RhCo4 (R-3m) / r2SCAN / density of states within about 0.2 eV of the Fermi level: 0.886 states/eV per atom / spin polarisation near the Fermi level: -67.92 % / largest spin moment on one atom: 2.038 μB
rhombohedral strontium hexafluorotitanate (R-3m, no. 166), -2.25% biaxial strain in the (0001) plane / PBEsol / lowest optical phonon at the zone centre (negative if imaginary): -57.47 cm⁻¹ / mean electronic relative permittivity: 2.723 / long-wavelength refractive index (mean over directions): 1.650 / birefringence (extraordinary less ordinary index): 0.038